First-principles data

We ran RPA+rSE@PBEsol//r2SCAN+rVV10 on H2O on OH-terminated Si(111), all top-layer Si dangling bonds capped by OH (coverage 0.87 per nm², intact) (remark: not checked against measurements; an idealized termination) and found that its adsorption energy (negative if bound) is -0.81 eV.
We ran r2SCAN on a Si dangling bond (backed by three C) with P in place of the Si near the interface of SiO2 on the polar faces of 4H-SiC (model 3) (0.7 Å into the 4H-SiC from interface 1, the Si face, (0001), of 4H-SiC against SiO2) (remark: one site in one model; the same calculation in HSE06 missed its lab check) and found that its ε(+1/0) − E_VBM, 4H-SiC is 0.35 eV.
We ran r2SCAN + SOC + Boltzmann transport with a constant mean free path on Rh2CaSi2 (space group No. 139) (r2SCAN structure) (remark: not checked against measurements) and found that its transverse ordinary magnetoresistance Δρ/ρ0 (three-axis mean, B × mean free path = 100 T·nm) is 0.55 %, its transverse ordinary magnetoresistance Δρ/ρ0 (three-axis mean, B × mean free path = 1000 T·nm) is 16 %, its three-axis-averaged longitudinal orbital magnetoresistance at Bλ = 100 T·nm is 0.15 % and its three-axis-averaged longitudinal orbital magnetoresistance at Bλ = 1000 T·nm is 7.8 %.
We ran r2SCAN with HSE06 band edges on iridium on the silicon site in alpha-quartz silicon(IV) oxide (space group No. 154) (in the growth that favours it most, with chemical potentials relative to the elements of -0.66 eV for Ir and -6.86 eV for Si) (remark: not converged with the cell's size; an unsure finite-size correction; not checked against measurements) and found that its charge-state +2 formation energy (EF at the VB maximum) is 1.14 eV, its charge-state -2 formation energy (EF at the VB maximum) is 15.12 eV, its charge-state -3 formation energy (EF at the VB maximum) is 22.23 eV and its charge-state -4 formation energy (EF at the VB maximum) is 29.51 eV.